Calculated properties

an isolated pair of neutral Li and Ta atoms, lowest electronic state found, relative to the separate atoms | scalar-relativistic ωB97M-V (remark: not checked against measurements; lacks spin-orbit coupling, which matters here) | interaction energy (1.3 Å apart): 8.093 eV | interaction energy (1.4 Å apart): 5.532 eV | interaction energy (1.5 Å apart): 3.937 eV | interaction energy (1.6 Å apart): 2.917 eV | interaction energy (1.8 Å apart): 1.210 eV | interaction energy (2 Å apart): 0.058 eV
Al adatom on Al/Au-terminated fluorite AuAl2(110), unreconstructed | PBEsol + transition-state theory with r2SCAN vibrations (remark: the same calculation in r2SCAN missed its lab check on pure metals' adatoms; this ideal face wouldn't be stable in equilibrium) | log10 of the defect's own diffusion coefficient in cm²/s at 300 °C (across [-110]): -13.2
amorphous InGaZnO4 (cooled at 3 K/ps), In atom (bonded to 5 O; 3.38 Å from the defect) at an O vacancy holding one H (charge -1; as H on metal; the missing O was bonded to 2 In and 1 Zn; nearest metals In at 1.8 Å, In at 1.8 Å, Zn at 2.0 Å, Ga at 3.0 Å and Ga at 3.4 Å) | LAK on r2SCAN geometries (remark: such values missed their lab check, which had only other elements; a learned potential made the glass; metals trap two of the electrons, and in HSE06 such forms are almost never as stable as charge +1) | quadrupole coupling C_Q of ¹¹⁵In: -393 MHz
(O2)_i in a-Ga2O3 | r²SCAN (remark: a learned potential made the glass; not checked against measurements, and a related check on crystals missed) | standard deviation over sites beside voids of the transition level (0/-2): 0.23 eV | standard deviation over sites beside voids of the transition level (0/-1): 0.41 eV | standard deviation over sites beside voids of the transition level (-1/-2): 0.40 eV
AsH3 adsorbed on bare RuAl(110), coverage 1.00 per nm², intact | vdW-DF2 (remark: the same calculation in r2SCAN+rVV10 missed its lab check; at best metastable, as a reacted form is lower in r2SCAN+rVV10) | adsorption energy (negative if bound): -0.83 eV
reaction Ni(acac)* → Ni* + acac* on Al/Ni-terminated NiAl(110) precovered with 6.4 O per nm², 0.94 nm² cell, acac: acetylacetonate | optB88-vdW//rev-vdW-DF2 (remark: this method puts whole depositions too far uphill; the surface itself rearranges; the search may have missed a lower arrangement of the layer) | reaction energy (each species adsorbed separately): 0.31 eV
Al3Ti (I4/mmm, No. 139), unsupported 0.79-nm-thick nanosheet with (101) faces, made, D022 structure, 9 atomic layers, both faces Al-terminated and cut 0.87 Å above the next Al layer | RPBE on rescaled r2SCAN geometries (remark: this method missed its lab check on elements' work functions) | work function: 3.95 eV
TiN (Fm-3m, No. 225), unsupported 0.64-nm-thick nanosheet with (100) faces, made, 3 layers of atoms, upper face decorated with ordered fluorine adatoms at an areal density of 5.6 nm⁻² | r²SCAN | height of F above the film's highest atom: 1.79 Å | shortest distance from adsorbed F to Ti: 1.79 Å